First-principles data

bare TiN(100), C atom (bonded to H, 2 C and Co; one of 2 alike) of intact adsorbed CoCp(CO)2, coverage 0.86 per nm²
functional: PBEsol ΔSCF on r2SCAN+rVV10 geometries
remark: its lab check passed, but had no case like this; partly dissociated, with a bond stretched by over 18%
core-level C 1s binding energy (from the Fermi level, calibrated to one measured line): 284.45 eV

gaseous (3-aminopropyl)triethoxysilane (APTES), C atom (bonded to 2 H, O and C; one of 3 alike), isolated molecule
functional: r2SCAN ΔSCF on r2SCAN+rVV10 geometries
core-level C 1s binding energy (from the vacuum level, calibrated to one measured line): 291.85 eV
core-level C 1s binding-energy shift (relative to C bonded to 4 H in gaseous CH4): 1.01 eV
initial-state part of the C 1s shift (relative to C bonded to 4 H in gaseous CH4): 1.77 eV
final-state (screening) part of the C 1s shift (relative to C bonded to 4 H in gaseous CH4): -0.76 eV

NH2- and NH-covered beta-phase Si3N4(0001) (6.0 and 6.0 per nm², respectively), C atom (in C6H19HfN4; bonded to 3 H and N; one of 2 alike) of the adsorbed product of the step N-Hf(NEtMe)3* + N2H4 → N-Hf(NEtMe)2(NHNH2)* + HNEtMe (earlier: Hf(NEtMe)4 binds at N-H and loses NEtMe as HNEtMe), adsorbed at an areal density of 0.67/nm²
functional: PBEsol ΔSCF on r2SCAN+rVV10 geometries
remark: its lab check passed, but had no case like this; the product may have lower forms
core-level C 1s binding energy (from the vacuum level of the adsorbate-free surface, calibrated to one measured line): 289.37 eV

adsorbate-free Mo(110), C atom (bonded to 2 H, C and Ga, and to Mo of the surface; one of 2 alike) of intact adsorbed GaEt3, adsorbed at an areal density of 0.89/nm²
functional: PBEsol ΔSCF on r2SCAN+rVV10 geometries
remark: its lab check passed, but had no case like this; at best metastable, as a reacted form is lower
core-level C 1s binding energy (from the Fermi level, calibrated to one measured line): 283.84 eV

amorphous SiO2 with a surface Si-CH3 density of 4.1 nm⁻², C atom (in C7H6O; bonded to H, O and C, and to C of the surface) of reacted benzaldehyde (turned into C8H9O (with CH3 from the slab, on Si)), adsorbed at an areal density of 0.69/nm²
functional: r2SCAN ΔSCF on r2SCAN+rVV10 geometries
remark: its lab check passed, but had no case like this; one small patch, and a learned potential made the glass; other products may be lower
core-level C 1s binding energy (from the vacuum level of the adsorbate-free surface, calibrated to one measured line): 291.16 eV

bare WC(0001), ending in W, surface C atom (bonded to 6 W; 1.4 Å below the surface's top heavy atom; one of 12 alike)
functional: PBEsol ΔSCF on r2SCAN+rVV10 geometries
remark: its lab check passed, but had no case like this; the slab is probably too thin, so it may be 0.4 eV off
core-level C 1s binding energy (from the Fermi level, calibrated to one measured line): 283.67 eV
core-level C 1s binding-energy shift (relative to the substrate's own line): 0.66 eV

adsorbate-free Ir(111), C atom (bonded to 3 C and Ru; one of 2 alike) of intact adsorbed Ru(EtCp)2, adsorbed at an areal density of 0.98/nm²
functional: PBEsol ΔSCF on r2SCAN+rVV10 geometries
remark: its lab check passed, but had no case like this; partly dissociated, with a bond stretched by over 18%; at best metastable, as a reacted form is lower; the hole is probably overscreened in this small cell; a charge-transfer final state, so the main line may lie higher
core-level C 1s binding energy (from the Fermi level, calibrated to one measured line): 285.40 eV

amorphous HfO2 with 6.7 OH groups/nm², C atom (bonded to 3 H and Al; C-Al 1.96 Å) of intact adsorbed AlMe2Cl, adsorbed at an areal density of 0.84/nm²
functional: PBEsol ΔSCF on r2SCAN+rVV10 geometries
remark: its lab check passed, but had no case like this; one small patch, and a learned potential made the glass
core-level C 1s binding energy (from the vacuum level of the adsorbate-free surface, calibrated to one measured line): 287.58 eV

Ru(0001) with 1 ML of H in fcc sites, C atom (in C6H12; bonded to 2 H and 2 C; one of 2 alike) of reacted 3-hexyne (turned into C6H11 (with H from the slab, on H and Ru)), adsorbed at an areal density of 0.99/nm²
functional: r2SCAN ΔSCF on r2SCAN+rVV10 geometries
remark: its lab check passed, but had no case like this; other products may be lower
core-level C 1s binding energy (from the Fermi level, calibrated to one measured line): 284.17 eV

Si0.5Ge0.5(100)-(2×1), with one H on each dimer atom, C atom (in C2H5Zn; bonded to 2 H, C and Zn) of reacted ZnEt2 (split into C2H5Zn (on Ge) and C2H5 (on Si)), coverage 0.82 per nm²
functional: PBEsol ΔSCF on r2SCAN+rVV10 geometries
remark: its lab check passed, but had no case like this; one random arrangement of the alloy; other products may be lower; a charge-transfer final state, so the main line may lie higher
core-level C 1s binding energy (from the vacuum level of the adsorbate-free surface, calibrated to one measured line): 288.71 eV

Si(110), with one H on each top Si atom, C atom (in C2H5; bonded to 2 H and C, and to Si of the surface) of reacted C2H4 (turned into C2H5 (with H from the slab, on Si)), coverage 0.80 per nm²
functional: PBEsol ΔSCF on r2SCAN+rVV10 geometries
remark: other products may be lower
core-level C 1s binding energy (from the vacuum level of the adsorbate-free surface, calibrated to one measured line): 288.64 eV

amorphous Al2O3 with 7.2 F per nm², C atom (in CH3; bonded to 3 H, and to Al of the surface) of reacted InMe3 (split into C2H6In (on F) and CH3 (on Al)), coverage 0.90 per nm²
functional: HSE06 ΔSCF on r2SCAN+rVV10 geometries
remark: its lab check passed, but had no case like this; one small patch, and a learned potential made the glass; the surface is metastable, as it has a lower form; other products may be lower
core-level C 1s binding energy (from the vacuum level of the adsorbate-free surface, calibrated to one measured line): 290.41 eV